Simulation summary

r2SCAN+rVV10 gives Cs2Ag2VTe4 [C222, no. 21] a DOS at E_F with SOC of 0.23 per eV per atom.
r2SCAN+rVV10 predicts that Sc3HfSb4 [Cmmm, no. 65] has a DOS at E_F with SOC of 0.29 per eV per atom.
r2SCAN meta-GGA predicts that Sc2HfRu3Si3 [Amm2, no. 38] has a DOS at E_F with SOC of 0.26 per eV per atom and an atomisation energy per atom including spin-orbit effects of 6.12 eV per atom.
r2SCAN meta-GGA predicts that PtAg2Au9 [P4/mmm] has a DOS at E_F with SOC of 0.26 per eV per atom.
r2SCAN meta-GGA predicts that VPdPtAu [P4mm] has a DOS at E_F with SOC of 0.81 per eV per atom.
r2SCAN+rVV10 gives Tm5Bi3 [Pnma, no. 62] a DOS at E_F with SOC of 0.66 per eV per atom.
r2SCAN meta-GGA gives ScIrSi2 [Pnma, no. 62] a DOS at E_F with SOC of 0.14 per eV per atom and an atomisation energy per atom including spin-orbit effects of 5.85 eV per atom.
r2SCAN+rVV10 gives Ag3ReBr8 [C222, no. 21] a DOS at E_F with SOC of 0.41 per eV per atom.
r2SCAN meta-GGA gives Th6TcIn2 [P-62m, no. 189] a DOS at E_F with SOC of 0.82 per eV per atom.
r2SCAN meta-GGA gives CaLa2Ni6Pt3 [R-3m, no. 166] a DOS at E_F with SOC of 0.55 per eV per atom and an atomisation energy per atom including spin-orbit effects of 4.86 eV per atom.
r2SCAN meta-GGA gives Zr3IrPdAuZn3 [P-6, no. 174] a DOS at E_F with SOC of 0.50 per eV per atom.
r2SCAN meta-GGA gives Ca2AgOsO6 [R3, no. 146] a DOS at E_F with SOC of 0.36 per eV per atom.
r2SCAN meta-GGA gives SrPt2GaSi [P4/nmm, no. 129] a DOS at E_F with SOC of 0.53 per eV per atom.
r2SCAN meta-GGA gives La3AuGa3 [C2/m, no. 12] a DOS at E_F with SOC of 0.57 per eV per atom.
r2SCAN meta-GGA predicts that Sr2Au6GeSi [Pmmn, no. 59] has a DOS at E_F with SOC of 0.37 per eV per atom.
r2SCAN meta-GGA predicts that TiTaFeIr [F-43m] has a DOS at E_F with SOC of 0.58 per eV per atom and an atomisation energy per atom including spin-orbit effects of 6.29 eV per atom.